| formula | space group | system | functional | volume [Å³ per atom] |
|---|---|---|---|---|
| ordered WSe₀.₂₅S₁.₇₅ | R3m | - | SevenNet-l3i5+D3(BJ) (machine-learned potential) | 17.6 |
| BGa₂N₄Y | Pm | - | SevenNet-l3i5 (machine-learned potential) | 11.9 |
| Co₆MnPt | P4/mmm | - | MACE-MPA-0 (machine-learned potential) | 11.8 |
| O₂SSeSr₂ | Cc | +3% biaxial strain in the (001) plane | PET-MAD-S 1.6+D3(BJ) (machine-learned potential) | 22.0 |